Computed values

When the (110) face of In₂TeO₆ [P4₂/mnm] is calculated with DD-RSH-CAM, with the vacuum from r2SCAN+rVV10, the DD-RSH-CAM ionization potential is 10.26 eV and the EA (DD-RSH-CAM) is 6.08 eV.

When the (100) face of NiPdO₄ [P2/c] is calculated with DD-RSH-CAM, with the vacuum from r2SCAN+rVV10, the DD-RSH-CAM ionization potential is 9.45 eV and the EA (DD-RSH-CAM) is 6.50 eV.

We ran DD-RSH-CAM, with the vacuum from r2SCAN+rVV10 on the (001) face of Ba₃BiAlO₃ [P2₁/m] and found that its DD-RSH-CAM ionization potential is 3.85 eV and its EA (DD-RSH-CAM) is 2.04 eV.

We ran DD-RSH-CAM, with the vacuum from r2SCAN+rVV10 on the (001) surface of TlAlSi2P4 [P-42m] and found that its DD-RSH-CAM ionization potential is 4.30 eV and its EA (DD-RSH-CAM) is 2.78 eV.

When the (102) surface of CuThNTe [P4/nmm] is calculated with DD-RSH-CAM, with the vacuum from r2SCAN+rVV10, the DD-RSH-CAM ionization potential is 4.48 eV and the EA (DD-RSH-CAM) is 2.46 eV.

We ran DD-RSH-CAM, with the vacuum from r2SCAN+rVV10 on the (100) face of ordered BeTe₀.₅Se₀.₅ [P4̄m2] and found that its DD-RSH-CAM ionization potential is 6.00 eV and its EA (DD-RSH-CAM) is 3.08 eV.

When the (001) face of PbGeS₂ [P2₁] is calculated with DD-RSH-CAM, with the vacuum from r2SCAN+rVV10, the DD-RSH-CAM ionization potential is 4.50 eV and the EA (DD-RSH-CAM) is 3.07 eV.

We ran DD-RSH-CAM, with the vacuum from r2SCAN+rVV10 on the (0001) face of Hg₂CdCl₆ [P3̄1m] and found that its DD-RSH-CAM ionization potential is 9.39 eV and its EA (DD-RSH-CAM) is 4.45 eV.

We ran DD-RSH-CAM, with the vacuum from r2SCAN on the (010) face of TlAlO₂ [C222₁] and found that its DD-RSH-CAM ionization potential is 6.26 eV and its EA (DD-RSH-CAM) is 1.42 eV.

When the (0001) face of TlInCl₆ [P312] is calculated with DD-RSH-CAM, with the vacuum from r2SCAN+rVV10, the DD-RSH-CAM ionization potential is 9.98 eV and the EA (DD-RSH-CAM) is 4.85 eV.

When the (111̄) face of ZnTeO₄ [P2₁/c] is calculated with DD-RSH-CAM, with the vacuum from r2SCAN+rVV10, the DD-RSH-CAM ionization potential is 9.89 eV and the EA (DD-RSH-CAM) is 6.01 eV.

When the (0001) face of ThZnAsN [R3̄m] is calculated with DD-RSH-CAM, with the vacuum from r2SCAN+rVV10, the DD-RSH-CAM ionization potential is 4.52 eV and the EA (DD-RSH-CAM) is 3.05 eV.

We ran DD-RSH-CAM, with the vacuum from r2SCAN+rVV10 on the (001) face of CuAlSiSe₄ [I4̄] and found that its DD-RSH-CAM ionization potential is 5.67 eV and its EA (DD-RSH-CAM) is 3.00 eV.

When the (001) face of LiBiO₃ [C2/m] is calculated with DD-RSH-CAM, with the vacuum from r2SCAN+rVV10, the DD-RSH-CAM ionization potential is 9.05 eV and the EA (DD-RSH-CAM) is 5.24 eV.

We ran DD-RSH-CAM, with the vacuum from r2SCAN+rVV10 on the (101̄4) face of LiTlO₂ [R3̄m] and found that its DD-RSH-CAM ionization potential is 6.73 eV and its EA (DD-RSH-CAM) is 3.85 eV.

We ran DD-RSH-CAM, with the vacuum from r2SCAN+rVV10 on the (001) face of TlZnAsS₃ [Cmce] and found that its DD-RSH-CAM ionization potential is 5.25 eV and its EA (DD-RSH-CAM) is 2.48 eV.

When the (001) surface of TlOCl [Pmmn] is calculated with DD-RSH-CAM, with the vacuum from r2SCAN+rVV10, the DD-RSH-CAM ionization potential is 9.07 eV and the EA (DD-RSH-CAM) is 6.11 eV.

We ran DD-RSH-CAM, with the vacuum from r2SCAN+rVV10 on the (011) face of InSbO₄ [P2₁/c] and found that its DD-RSH-CAM ionization potential is 9.87 eV and its EA (DD-RSH-CAM) is 6.21 eV.

When the (101̄0) face of CdInIO₆ [P321] is calculated with DD-RSH-CAM, with the vacuum from r2SCAN+rVV10, the DD-RSH-CAM ionization potential is 10.56 eV and the EA (DD-RSH-CAM) is 6.01 eV.

When the (010) face of Tl₂Zn₃S₄ [C222] is calculated with DD-RSH-CAM, with the vacuum from r2SCAN, the DD-RSH-CAM ionization potential is 4.70 eV and the EA (DD-RSH-CAM) is 1.93 eV.